Relaxed structures from a DFT study of the reaction As2(g) → As2* (adsorption of a growth species) on clean InP(111)A-2×2

They can include metastable forms and reference structures, such as a clean host or a free molecule. Learned potentials proposed many of the starting structures, and made any amorphous part.

A slab (H9In45P48), relaxed in r2SCAN+rVV10 with the first 33 atoms held:
102
Lattice="14.4172 0 0 7.2086 12.4857 0 0 0 27.5" pbc="T T F"
H 7.209 0 6
H 3.604 2.081 6
H 10.813 2.081 6
H 14.417 4.162 6
H 3.604 6.243 6
H 10.813 6.243 6
H 7.209 8.324 6
H 10.813 10.405 6
H 18.022 10.405 6
P 0 0 7.43
P 7.209 0 7.43
P 3.604 2.081 7.43
P 10.813 2.081 7.43
P 7.209 4.162 7.43
P 14.417 4.162 7.43
P 3.604 6.243 7.43
P 10.813 6.243 7.43
P 7.209 8.324 7.43
P 14.417 8.324 7.43
P 10.813 10.405 7.43
P 18.022 10.405 7.43
In 2.403 0 8.28
In 9.611 0 8.28
In 6.007 2.081 8.28
In 13.216 2.081 8.28
In 2.403 4.162 8.28
In 9.611 4.162 8.28
In 6.007 6.243 8.28
In 13.216 6.243 8.28
In 9.611 8.324 8.28
In 16.82 8.324 8.28
In 6.007 10.405 8.28
In 13.216 10.405 8.28
P 2.461 0 10.834
P 9.611 0 10.8
P 5.978 2.031 10.834
P 13.187 2.131 10.834
P 2.403 4.162 10.8
P 9.669 4.162 10.834
P 13.187 6.193 10.834
P 5.978 6.293 10.834
P 9.611 8.324 10.8
P 16.878 8.324 10.834
P 5.978 10.355 10.834
P 13.187 10.455 10.834
In 12.037 0 11.632
In 1.19 2.061 11.632
In 8.398 2.101 11.632
In 4.828 4.162 11.632
In 8.399 6.223 11.632
In 15.607 6.263 11.632
In 12.037 8.324 11.632
In 8.398 10.425 11.632
In 15.607 10.385 11.632
In 4.806 0 11.812
In 12.015 4.162 11.812
In 4.806 8.323 11.812
P 12.002 0 14.187
P 1.208 2.091 14.187
P 8.417 2.07 14.187
P 4.794 4.162 14.187
P 15.625 6.232 14.187
P 8.416 6.253 14.187
P 12.002 8.324 14.187
P 8.416 10.394 14.187
P 15.625 10.415 14.187
P 4.806 0 14.336
P 12.015 4.162 14.336
P 4.806 8.324 14.336
In 0 0 15.003
In 7.209 4.162 15.004
In 14.417 8.324 15.004
In 7.251 0 15.134
In 10.793 2.044 15.134
In 3.583 2.117 15.134
In 14.459 4.162 15.134
In 3.584 6.206 15.134
In 10.792 6.279 15.134
In 7.251 8.324 15.134
In 10.793 10.368 15.134
In 18.001 10.441 15.134
P 14.416 0.002 17.611
P 7.207 4.163 17.611
P 14.416 8.325 17.611
P 7.51 0.001 17.719
P 10.662 1.82 17.718
P 3.454 2.341 17.718
P 14.718 4.163 17.719
P 3.453 5.983 17.719
P 10.662 6.503 17.718
P 7.51 8.325 17.719
P 10.662 10.144 17.718
P 17.871 10.665 17.718
In 2.582 -0.001 17.791
In 5.917 1.925 17.791
In 13.125 2.238 17.791
In 9.79 4.161 17.791
In 13.126 6.087 17.791
In 5.917 6.4 17.792
In 16.999 8.323 17.791
In 5.917 10.25 17.791
In 13.126 10.561 17.791

A slab (As2H9In45P48), relaxed in r2SCAN+rVV10 with the first 33 atoms held:
104
Lattice="14.4172 0 0 7.2086 12.4857 0 0 0 27.5" pbc="T T F"
H 7.209 0 6
H 3.604 2.081 6
H 10.813 2.081 6
H 14.417 4.162 6
H 3.604 6.243 6
H 10.813 6.243 6
H 7.209 8.324 6
H 10.813 10.405 6
H 18.022 10.405 6
P 0 0 7.43
P 7.209 0 7.43
P 3.604 2.081 7.43
P 10.813 2.081 7.43
P 7.209 4.162 7.43
P 14.417 4.162 7.43
P 3.604 6.243 7.43
P 10.813 6.243 7.43
P 7.209 8.324 7.43
P 14.417 8.324 7.43
P 10.813 10.405 7.43
P 18.022 10.405 7.43
In 2.403 0 8.28
In 9.611 0 8.28
In 6.007 2.081 8.28
In 13.216 2.081 8.28
In 2.403 4.162 8.28
In 9.611 4.162 8.28
In 6.007 6.243 8.28
In 13.216 6.243 8.28
In 9.611 8.324 8.28
In 16.82 8.324 8.28
In 6.007 10.405 8.28
In 13.216 10.405 8.28
P 2.464 0.015 10.844
P 5.968 2.022 10.828
P 13.201 2.142 10.85
P 9.682 4.167 10.828
P 16.791 4.165 10.791
P 13.172 6.198 10.844
P 5.989 6.275 10.829
P 16.877 8.312 10.832
P 9.623 8.35 10.791
P 5.988 10.35 10.832
P 13.171 10.448 10.85
P 16.827 12.474 10.794
In 12.052 0.002 11.614
In 8.399 2.099 11.575
In 4.795 4.152 11.596
In 8.425 6.247 11.595
In 15.59 6.262 11.641
In 8.407 10.439 11.64
In 15.599 10.373 11.614
In 1.202 2.067 11.684
In 12.026 8.317 11.685
In 4.803 0.002 11.845
In 12.014 4.165 11.844
In 4.815 8.308 11.785
P 8.398 2.103 14.119
P 4.736 4.153 14.134
P 8.452 6.298 14.134
P 15.593 6.229 14.2
P 8.435 10.42 14.2
P 15.625 10.388 14.17
P 19.235 12.471 14.17
P 1.277 2.107 14.253
P 4.827 8.287 14.305
P 11.954 8.271 14.253
P 4.809 0.006 14.386
P 12.008 4.162 14.386
In 7.169 4.23 14.83
In 0.027 0.029 15.013
In 7.281 0.016 15.031
In 10.764 2.026 15.031
In 14.379 8.316 15.014
In 18.023 10.4 15.047
In 17.978 6.197 15.113
In 7.272 8.339 15.114
In 14.457 4.148 15.174
In 10.806 10.363 15.174
In 3.666 2.142 15.293
In 10.728 6.219 15.293
P 7.078 4.387 17.314
P 7.308 0.186 17.618
P 10.601 2.088 17.618
P 14.395 8.268 17.63
P 17.873 10.662 17.614
P 7.269 12.477 17.63
P 17.823 6.026 17.704
In 5.839 6.533 17.709
P 7.496 8.387 17.704
In 13.133 2.132 17.835
P 14.626 4.139 17.767
In 16.962 8.345 17.762
P 10.729 10.212 17.767
In 20.335 10.294 17.762
In 13.213 10.502 17.835
In 2.693 0.08 17.898
P 3.53 2.411 17.868
In 13.001 6.033 17.898
P 10.564 6.473 17.868
In 6.052 2.332 18.425
In 9.371 4.249 18.425
As 9.235 0.651 18.984
As 8.159 2.516 20.192

A slab (As2H9In45P48), relaxed in r2SCAN+rVV10 with the first 33 atoms held:
104
Lattice="14.4172 0 0 7.2086 12.4857 0 0 0 27.5" pbc="T T F"
H 7.209 0 6
H 3.604 2.081 6
H 10.813 2.081 6
H 14.417 4.162 6
H 3.604 6.243 6
H 10.813 6.243 6
H 7.209 8.324 6
H 10.813 10.405 6
H 18.022 10.405 6
P 0 0 7.43
P 7.209 0 7.43
P 3.604 2.081 7.43
P 10.813 2.081 7.43
P 7.209 4.162 7.43
P 14.417 4.162 7.43
P 3.604 6.243 7.43
P 10.813 6.243 7.43
P 7.209 8.324 7.43
P 14.417 8.324 7.43
P 10.813 10.405 7.43
P 18.022 10.405 7.43
In 2.403 0 8.28
In 9.611 0 8.28
In 6.007 2.081 8.28
In 13.216 2.081 8.28
In 2.403 4.162 8.28
In 9.611 4.162 8.28
In 6.007 6.243 8.28
In 13.216 6.243 8.28
In 9.611 8.324 8.28
In 16.82 8.324 8.28
In 6.007 10.405 8.28
In 13.216 10.405 8.28
P 5.968 2.026 10.825
P 13.188 2.121 10.842
P 9.678 4.168 10.825
P 16.804 4.159 10.792
P 13.189 6.194 10.833
P 5.974 6.299 10.835
P 9.622 8.336 10.792
P 16.872 8.33 10.845
P 13.195 10.449 10.842
P 20.392 10.363 10.845
P 9.666 12.484 10.833
P 16.828 12.471 10.802
In 1.191 2.056 11.643
In 8.401 2.096 11.57
In 4.812 4.161 11.599
In 8.407 6.237 11.599
In 15.608 6.262 11.636
In 12.04 8.32 11.643
In 8.399 10.423 11.636
In 12.035 0.002 11.679
In 15.606 10.387 11.679
In 12.023 4.16 11.807
In 19.219 8.331 11.825
In 12.011 12.477 11.807
P 8.393 2.107 14.113
P 4.759 4.161 14.142
P 8.434 6.283 14.142
P 11.983 0.049 14.248
P 1.229 2.071 14.201
P 15.624 6.215 14.193
P 12.008 8.295 14.202
P 8.431 10.387 14.193
P 15.591 10.456 14.248
P 12.033 4.191 14.334
P 11.979 12.484 14.334
P 19.203 8.358 14.354
In 7.186 4.202 14.863
In 14.427 8.307 15.013
In 7.217 12.469 15.013
In 7.192 0.112 15.118
In 10.723 2.15 15.116
In 14.474 4.126 15.143
In 3.59 6.209 15.116
In 7.246 8.32 15.116
In 10.816 10.338 15.143
In 3.607 2.122 15.169
In 10.776 6.261 15.171
In 17.978 10.479 15.198
P 7.195 4.189 17.396
P 10.825 1.305 17.578
P 14.464 8.144 17.615
P 15.088 12.083 17.579
P 7.341 12.356 17.615
P 3.557 2.239 17.745
P 14.742 4.024 17.736
P 3.489 5.882 17.694
P 10.7 6.362 17.746
P 7.58 8.245 17.694
P 10.77 10.054 17.737
In 13.223 2.048 17.817
In 13.145 5.931 17.822
In 5.925 6.387 17.752
In 17.044 8.217 17.823
In 5.988 10.159 17.823
In 13.241 10.381 17.817
P 17.933 10.559 17.8
In 9.917 12.391 17.822
In 6.025 2.063 18.124
In 9.62 4.135 18.125
As 7.711 0.77 19.609
As 9.891 2.028 19.611

A slab (As2H9In45P48), relaxed in r2SCAN+rVV10 with the first 33 atoms held:
104
Lattice="14.4172 0 0 7.2086 12.4857 0 0 0 27.5" pbc="T T F"
H 7.209 0 6
H 3.604 2.081 6
H 10.813 2.081 6
H 14.417 4.162 6
H 3.604 6.243 6
H 10.813 6.243 6
H 7.209 8.324 6
H 10.813 10.405 6
H 18.022 10.405 6
P 0 0 7.43
P 7.209 0 7.43
P 3.604 2.081 7.43
P 10.813 2.081 7.43
P 7.209 4.162 7.43
P 14.417 4.162 7.43
P 3.604 6.243 7.43
P 10.813 6.243 7.43
P 7.209 8.324 7.43
P 14.417 8.324 7.43
P 10.813 10.405 7.43
P 18.022 10.405 7.43
In 2.403 0 8.28
In 9.611 0 8.28
In 6.007 2.081 8.28
In 13.216 2.081 8.28
In 2.403 4.162 8.28
In 9.611 4.162 8.28
In 6.007 6.243 8.28
In 13.216 6.243 8.28
In 9.611 8.324 8.28
In 16.82 8.324 8.28
In 6.007 10.405 8.28
In 13.216 10.405 8.28
P 5.987 2.037 10.833
P 13.181 2.132 10.84
P 2.4 4.158 10.799
P 9.674 4.159 10.837
P 13.185 6.182 10.838
P 5.967 6.293 10.83
P 9.613 8.324 10.797
P 16.875 8.32 10.837
P 20.389 10.358 10.836
P 13.198 10.466 10.828
P 9.667 12.484 10.834
P 16.825 12.482 10.799
In 8.408 2.095 11.635
In 15.603 2.059 11.63
In 4.825 4.16 11.633
In 8.39 6.22 11.605
In 15.606 6.257 11.635
In 12.05 8.332 11.598
In 8.393 10.422 11.626
In 15.614 10.384 11.638
In 12.035 0.002 11.653
In 4.808 0.008 11.801
In 12.011 4.156 11.842
In 19.221 8.325 11.817
P 12.027 8.364 14.148
P 11.985 0.032 14.207
P 1.2 2.079 14.185
P 8.436 2.056 14.19
P 4.804 4.158 14.185
P 8.381 6.244 14.156
P 15.63 6.217 14.195
P 8.409 10.388 14.182
P 15.634 10.412 14.198
P 4.814 0.024 14.323
P 19.211 8.327 14.344
P 12.002 4.177 14.381
In 7.226 4.131 15.01
In 10.765 6.341 15.012
In 14.432 8.315 15.001
In 21.61 12.475 15.003
In 3.574 2.126 15.134
In 14.459 4.146 15.14
In 3.595 6.194 15.138
In 7.242 8.312 15.119
In 10.799 10.395 15.086
In 18.012 10.456 15.15
In 14.464 12.483 15.136
In 10.772 2.073 15.233
P 7.208 4.077 17.574
P 10.774 6.099 17.568
P 14.457 8.334 17.615
P 7.221 12.454 17.607
P 3.427 2.293 17.721
P 14.752 4.088 17.724
P 3.45 5.927 17.72
P 7.495 8.229 17.711
P 10.675 10.108 17.659
P 17.913 10.615 17.743
P 14.708 12.469 17.722
P 10.681 1.67 17.77
In 5.886 1.896 17.79
In 13.105 2.2 17.84
In 13.274 6.089 17.813
In 5.928 6.27 17.84
In 17.056 8.278 17.803
In 5.964 10.219 17.81
In 13.123 10.551 17.785
In 9.788 12.437 17.775
In 9.687 3.903 18.429
As 9.828 7.222 19.42
As 9.278 5.363 20.61

A slab (As2H9In45P48), relaxed in r2SCAN+rVV10 with the first 33 atoms held:
104
Lattice="14.4172 0 0 7.2086 12.4857 0 0 0 27.5" pbc="T T F"
H 7.209 0 6
H 3.604 2.081 6
H 10.813 2.081 6
H 14.417 4.162 6
H 3.604 6.243 6
H 10.813 6.243 6
H 7.209 8.324 6
H 10.813 10.405 6
H 18.022 10.405 6
P 0 0 7.43
P 7.209 0 7.43
P 3.604 2.081 7.43
P 10.813 2.081 7.43
P 7.209 4.162 7.43
P 14.417 4.162 7.43
P 3.604 6.243 7.43
P 10.813 6.243 7.43
P 7.209 8.324 7.43
P 14.417 8.324 7.43
P 10.813 10.405 7.43
P 18.022 10.405 7.43
In 2.403 0 8.28
In 9.611 0 8.28
In 6.007 2.081 8.28
In 13.216 2.081 8.28
In 2.403 4.162 8.28
In 9.611 4.162 8.28
In 6.007 6.243 8.28
In 13.216 6.243 8.28
In 9.611 8.324 8.28
In 16.82 8.324 8.28
In 6.007 10.405 8.28
In 13.216 10.405 8.28
P 2.451 0.005 10.833
P 9.611 0.002 10.797
P 5.962 2.035 10.828
P 13.187 2.137 10.836
P 9.679 4.166 10.838
P 16.821 4.169 10.799
P 13.188 6.187 10.84
P 5.983 6.293 10.837
P 9.616 8.325 10.799
P 16.878 8.318 10.836
P 5.983 10.345 10.83
P 13.19 10.454 10.834
In 8.385 2.108 11.598
In 15.608 2.073 11.635
In 4.825 4.168 11.638
In 8.404 6.225 11.635
In 12.041 8.321 11.63
In 8.402 10.423 11.633
In 15.613 10.382 11.626
In 19.253 12.48 11.605
In 15.606 6.26 11.653
In 12.021 4.162 11.842
In 4.806 8.321 11.817
In 12.005 12.483 11.801
P 8.368 2.072 14.148
P 15.628 2.116 14.19
P 4.791 4.172 14.198
P 15.605 6.202 14.208
P 8.427 6.265 14.195
P 12.016 8.324 14.185
P 8.413 10.405 14.185
P 15.634 10.412 14.182
P 19.236 12.46 14.156
P 4.809 8.311 14.344
P 11.99 12.481 14.322
P 12.007 4.143 14.381
In 0.017 0.031 15.009
In 10.751 1.989 15.014
In 7.209 4.179 15.001
In 14.433 8.316 15.003
In 3.583 2.122 15.135
In 10.806 6.287 15.14
In 7.257 8.34 15.138
In 10.788 10.356 15.134
In 18.016 10.437 15.118
In 14.433 12.479 15.087
In 14.444 4.13 15.233
In 17.981 6.208 15.15
P 0.074 0.045 17.574
P 10.954 2.12 17.569
P 7.178 4.194 17.615
P 14.438 8.353 17.607
P 7.533 0.029 17.659
P 3.474 2.341 17.721
P 17.891 6.045 17.743
P 10.71 6.57 17.723
P 7.559 8.349 17.72
P 10.716 10.145 17.721
P 17.962 10.702 17.71
In 5.926 1.927 17.784
In 9.714 4.29 17.813
P 14.839 4.253 17.77
In 13.169 6.087 17.84
In 5.926 6.472 17.803
In 17.002 8.382 17.81
In 6.026 10.324 17.84
In 13.168 10.581 17.775
In 9.832 12.473 17.79
In 13.402 2.276 18.43
As 10.459 0.734 19.419
As 12.344 1.187 20.609

A slab (As2H9In45P48), relaxed in r2SCAN+rVV10 with the first 33 atoms held:
104
Lattice="14.4172 0 0 7.2086 12.4857 0 0 0 27.5" pbc="T T F"
H 7.209 0 6
H 3.604 2.081 6
H 10.813 2.081 6
H 14.417 4.162 6
H 3.604 6.243 6
H 10.813 6.243 6
H 7.209 8.324 6
H 10.813 10.405 6
H 18.022 10.405 6
P 0 0 7.43
P 7.209 0 7.43
P 3.604 2.081 7.43
P 10.813 2.081 7.43
P 7.209 4.162 7.43
P 14.417 4.162 7.43
P 3.604 6.243 7.43
P 10.813 6.243 7.43
P 7.209 8.324 7.43
P 14.417 8.324 7.43
P 10.813 10.405 7.43
P 18.022 10.405 7.43
In 2.403 0 8.28
In 9.611 0 8.28
In 6.007 2.081 8.28
In 13.216 2.081 8.28
In 2.403 4.162 8.28
In 9.611 4.162 8.28
In 6.007 6.243 8.28
In 13.216 6.243 8.28
In 9.611 8.324 8.28
In 16.82 8.324 8.28
In 6.007 10.405 8.28
In 13.216 10.405 8.28
P 2.468 0 10.832
P 9.593 0.001 10.802
P 5.986 2.033 10.845
P 13.187 2.142 10.825
P 9.66 4.159 10.842
P 16.825 4.177 10.791
P 13.186 6.196 10.833
P 5.978 6.29 10.834
P 9.616 8.309 10.792
P 16.869 8.328 10.842
P 5.978 10.345 10.825
P 13.193 10.454 10.845
In 12.031 0.001 11.571
In 1.198 2.075 11.598
In 4.827 4.162 11.636
In 8.394 6.222 11.644
In 15.602 6.265 11.643
In 12.035 8.324 11.635
In 8.406 10.411 11.598
In 8.401 2.101 11.679
In 15.608 10.385 11.677
In 4.813 0.001 11.826
In 12.008 4.168 11.808
In 19.218 8.317 11.808
P 12.043 0 14.114
P 1.225 2.12 14.14
P 8.433 10.364 14.14
P 8.469 2.08 14.248
P 4.779 4.171 14.193
P 15.597 6.224 14.2
P 8.389 6.263 14.202
P 11.986 8.313 14.192
P 15.674 10.407 14.246
P 12.031 4.191 14.335
P 4.823 8.292 14.335
P 4.846 -0.001 14.354
In 0.044 -0.001 14.861
In 7.19 4.162 15.013
In 14.397 8.324 15.011
In 10.917 2.038 15.122
In 3.582 2.11 15.118
In 17.963 6.211 15.144
In 10.756 6.272 15.145
In 10.79 10.375 15.114
In 18.123 10.445 15.114
In 7.297 0.001 15.198
In 14.454 4.138 15.167
In 7.244 8.348 15.171
P 0.037 0.002 17.394
P 10.125 1.702 17.582
P 7.031 4.218 17.614
P 14.24 8.276 17.614
P 17.344 10.785 17.577
In 2.575 0.008 17.747
P 3.346 2.371 17.693
P 14.585 4.127 17.741
P 17.741 6.034 17.737
P 10.536 6.455 17.737
P 7.381 8.361 17.749
P 10.556 10.129 17.692
P 7.378 0.007 17.798
In 5.799 1.951 17.814
In 9.581 4.152 17.816
In 12.986 6.026 17.82
In 5.775 6.466 17.823
In 16.79 8.338 17.814
In 13.011 10.543 17.819
In 13.201 2.077 18.125
In 20.418 10.412 18.139
As 11.235 1.262 19.605
As 18.444 11.231 19.606

A slab (As2H9In45P48), relaxed in r2SCAN+rVV10 with the first 33 atoms held:
104
Lattice="14.4172 0 0 7.2086 12.4857 0 0 0 27.5" pbc="T T F"
H 7.209 0 6
H 3.604 2.081 6
H 10.813 2.081 6
H 14.417 4.162 6
H 3.604 6.243 6
H 10.813 6.243 6
H 7.209 8.324 6
H 10.813 10.405 6
H 18.022 10.405 6
P 0 0 7.43
P 7.209 0 7.43
P 3.604 2.081 7.43
P 10.813 2.081 7.43
P 7.209 4.162 7.43
P 14.417 4.162 7.43
P 3.604 6.243 7.43
P 10.813 6.243 7.43
P 7.209 8.324 7.43
P 14.417 8.324 7.43
P 10.813 10.405 7.43
P 18.022 10.405 7.43
In 2.403 0 8.28
In 9.611 0 8.28
In 6.007 2.081 8.28
In 13.216 2.081 8.28
In 2.403 4.162 8.28
In 9.611 4.162 8.28
In 6.007 6.243 8.28
In 13.216 6.243 8.28
In 9.611 8.324 8.28
In 16.82 8.324 8.28
In 6.007 10.405 8.28
In 13.216 10.405 8.28
P 2.468 0 10.835
P 9.593 0 10.802
P 5.986 2.033 10.844
P 13.187 2.14 10.825
P 9.659 4.158 10.842
P 16.824 4.177 10.792
P 13.187 6.197 10.833
P 5.978 6.29 10.833
P 9.616 8.309 10.792
P 16.869 8.328 10.842
P 5.979 10.344 10.825
P 13.195 10.453 10.845
In 1.197 2.075 11.6
In 4.826 4.162 11.636
In 8.393 6.222 11.643
In 15.602 6.264 11.644
In 12.035 8.324 11.634
In 8.407 10.41 11.599
In 19.239 12.484 11.571
In 8.4 2.1 11.679
In 15.609 10.385 11.679
In 4.815 0 11.825
In 12.009 4.168 11.805
In 19.217 8.317 11.808
P 1.223 2.121 14.143
P 8.433 10.362 14.142
P 19.253 12.483 14.114
P 8.468 2.078 14.248
P 4.777 4.171 14.192
P 15.596 6.223 14.202
P 8.385 6.261 14.2
P 11.987 8.312 14.191
P 15.676 10.406 14.249
P 12.032 4.196 14.331
P 4.821 8.294 14.336
P 4.845 -0.001 14.354
In 7.254 12.483 14.863
In 7.187 4.16 15.013
In 14.396 8.323 15.012
In 10.921 2.041 15.11
In 3.582 2.109 15.115
In 17.962 6.212 15.144
In 10.75 6.272 15.142
In 10.792 10.373 15.113
In 18.124 10.447 15.123
In 14.452 4.138 15.171
In 7.242 8.346 15.171
In 14.504 12.483 15.199
P 0.027 0.003 17.395
P 10.136 1.701 17.575
P 7.027 4.21 17.615
P 14.233 8.275 17.615
P 17.332 10.779 17.582
P 3.35 2.363 17.692
P 14.574 4.123 17.748
P 17.739 6.028 17.736
P 10.526 6.45 17.733
P 7.372 8.361 17.746
P 10.561 10.13 17.691
In 2.562 0.005 17.753
P 7.392 0.003 17.802
In 5.802 1.938 17.823
In 9.576 4.147 17.814
In 12.978 6.026 17.822
In 5.773 6.46 17.824
In 16.781 8.329 17.818
In 13.015 10.551 17.825
In 13.182 2.077 18.12
In 20.404 10.41 18.129
As 11.226 1.253 19.61
As 18.437 11.221 19.608

A slab (As2H9In45P48), relaxed in r2SCAN+rVV10 with the first 33 atoms held:
104
Lattice="14.4172 0 0 7.2086 12.4857 0 0 0 27.5" pbc="T T F"
H 7.209 0 6
H 3.604 2.081 6
H 10.813 2.081 6
H 14.417 4.162 6
H 3.604 6.243 6
H 10.813 6.243 6
H 7.209 8.324 6
H 10.813 10.405 6
H 18.022 10.405 6
P 0 0 7.43
P 7.209 0 7.43
P 3.604 2.081 7.43
P 10.813 2.081 7.43
P 7.209 4.162 7.43
P 14.417 4.162 7.43
P 3.604 6.243 7.43
P 10.813 6.243 7.43
P 7.209 8.324 7.43
P 14.417 8.324 7.43
P 10.813 10.405 7.43
P 18.022 10.405 7.43
In 2.403 0 8.28
In 9.611 0 8.28
In 6.007 2.081 8.28
In 13.216 2.081 8.28
In 2.403 4.162 8.28
In 9.611 4.162 8.28
In 6.007 6.243 8.28
In 13.216 6.243 8.28
In 9.611 8.324 8.28
In 16.82 8.324 8.28
In 6.007 10.405 8.28
In 13.216 10.405 8.28
P 2.459 0.005 10.842
P 5.987 2.04 10.843
P 13.2 2.109 10.834
P 9.677 4.149 10.83
P 2.409 4.155 10.812
P 13.195 6.18 10.83
P 5.921 6.293 10.811
P 9.616 8.317 10.793
P 16.865 8.321 10.842
P 20.393 10.359 10.842
P 13.216 10.506 10.811
P 16.824 12.477 10.812
In 8.344 6.204 11.524
In 12.081 8.362 11.524
In 8.402 10.42 11.626
In 12.033 -0.001 11.672
In 1.193 2.065 11.671
In 8.407 2.094 11.654
In 4.831 4.153 11.675
In 15.609 6.252 11.653
In 15.614 10.379 11.674
In 4.804 0.016 11.823
In 12.032 4.132 11.806
In 19.21 8.334 11.821
P 8.299 6.23 14.056
P 12.081 8.412 14.055
P 11.989 0.033 14.233
P 8.44 2.049 14.217
P 15.603 2.12 14.232
P 4.844 4.157 14.243
P 15.632 6.201 14.216
P 8.421 10.387 14.187
P 15.604 10.37 14.242
P 12.005 4.179 14.327
P 19.196 8.333 14.349
P 4.811 0.026 14.351
In 10.734 6.378 14.64
In 7.211 12.483 15.006
In 7.279 4.13 15.099
In 14.411 8.247 15.097
In 7.237 8.304 15.076
In 10.817 10.367 15.078
In 3.574 2.133 15.162
In 10.787 2.099 15.239
In 14.416 4.194 15.238
In 3.594 6.192 15.156
In 17.991 10.458 15.161
In 14.466 12.47 15.156
P 10.8 6.275 17.111
P 7.249 12.416 17.616
P 7.347 4.124 17.71
P 3.454 5.926 17.737
P 7.475 8.213 17.669
P 14.384 8.185 17.708
P 10.78 10.114 17.674
P 14.768 12.459 17.737
P 10.705 1.824 17.797
In 5.986 1.919 17.847
P 3.503 2.28 17.758
P 14.704 4.126 17.793
In 5.924 6.246 17.832
In 16.973 8.262 17.845
In 5.946 10.203 17.811
In 13.259 10.479 17.834
P 17.897 10.595 17.756
In 9.817 12.433 17.814
In 13.168 2.171 17.873
In 9.971 4.197 18.376
In 13.018 5.949 18.376
As 10.09 7.499 18.908
As 11.098 5.772 20.37

A slab (As2H9In45P48), relaxed in r2SCAN+rVV10 with the first 33 atoms held:
104
Lattice="14.4172 0 0 7.2086 12.4857 0 0 0 27.5" pbc="T T F"
H 7.209 0 6
H 3.604 2.081 6
H 10.813 2.081 6
H 14.417 4.162 6
H 3.604 6.243 6
H 10.813 6.243 6
H 7.209 8.324 6
H 10.813 10.405 6
H 18.022 10.405 6
P 0 0 7.43
P 7.209 0 7.43
P 3.604 2.081 7.43
P 10.813 2.081 7.43
P 7.209 4.162 7.43
P 14.417 4.162 7.43
P 3.604 6.243 7.43
P 10.813 6.243 7.43
P 7.209 8.324 7.43
P 14.417 8.324 7.43
P 10.813 10.405 7.43
P 18.022 10.405 7.43
In 2.403 0 8.28
In 9.611 0 8.28
In 6.007 2.081 8.28
In 13.216 2.081 8.28
In 2.403 4.162 8.28
In 9.611 4.162 8.28
In 6.007 6.243 8.28
In 13.216 6.243 8.28
In 9.611 8.324 8.28
In 16.82 8.324 8.28
In 6.007 10.405 8.28
In 13.216 10.405 8.28
P 2.456 0.003 10.84
P 9.615 0.003 10.798
P 5.97 2.032 10.832
P 13.192 2.129 10.833
P 2.41 4.163 10.807
P 9.664 4.162 10.83
P 13.192 6.195 10.834
P 5.97 6.292 10.832
P 9.615 8.322 10.798
P 16.873 8.322 10.84
P 5.981 10.345 10.83
P 13.19 10.464 10.83
In 8.389 2.101 11.623
In 15.608 2.068 11.644
In 8.389 6.223 11.622
In 15.608 6.257 11.644
In 12.045 8.332 11.621
In 8.4 10.42 11.632
In 15.609 10.39 11.632
In 19.253 12.478 11.621
In 4.836 4.162 11.653
In 4.802 0.002 11.817
In 12.013 4.161 11.794
In 19.22 8.322 11.817
P 1.211 2.096 14.214
P 8.401 2.071 14.171
P 4.828 4.162 14.214
P 15.628 6.229 14.214
P 8.401 6.253 14.171
P 12.018 8.328 14.169
P 8.421 10.384 14.187
P 15.63 10.426 14.187
P 19.227 12.482 14.169
P 4.799 0.003 14.341
P 11.979 4.162 14.316
P 19.216 8.321 14.341
In 14.425 8.337 15.006
In 7.217 12.473 15.006
In 7.246 0.007 15.136
In 10.773 2.032 15.101
In 7.251 4.162 15.064
In 14.405 4.163 15.091
In 10.774 6.292 15.099
In 7.246 8.317 15.136
In 10.8 10.359 15.129
In 18.008 10.451 15.129
In 3.597 2.129 15.152
In 3.598 6.194 15.152
P 10.635 1.76 17.631
P 10.634 6.563 17.631
P 14.463 8.349 17.611
P 7.254 12.462 17.611
P 7.519 0.011 17.717
P 3.48 2.346 17.736
P 7.303 4.163 17.67
P 3.48 5.977 17.736
P 7.519 8.315 17.717
P 10.683 10.134 17.715
P 17.892 10.675 17.715
In 5.957 1.964 17.817
In 13.084 2.137 17.779
P 14.642 4.162 17.774
In 13.083 6.187 17.781
In 5.957 6.36 17.818
In 17.052 8.324 17.797
In 5.933 10.238 17.793
In 13.141 10.572 17.793
In 9.843 12.484 17.797
In 9.94 4.16 18.021
As 13.542 4.163 20.277
As 11.376 4.162 20.52
